| Crystal | Case | Functional | Remark | Result |
|---|---|---|---|---|
| polar orthorhombic (space group No. 29) Hf0.5Zr0.5O2 co-substituted with Al (6.25% of cation sites) and Y (6.25% of cation sites) plus compensating O-site vacancies (3.12% of O sites) | 0 GPa, Hf14Zr14Al2Y2O62 quasirandom supercell, single configuration, single domain, 1-axis on the long axis, 3-axis on the polarization vector as defined from cubic fluorite | r2SCAN | not checked against measurements | d33,f (clamped film, along c) -4.32 pm/V |
| gaseous WO(NH2) | name: amidooxotungsten | B2GP-PLYP-D3(BJ)//ωB97X-D3(BJ) | the doublet is spin-contaminated, so the true gap may differ much | doublet–quartet electronic energy gap (E_D − E_Q) 0.28 eV |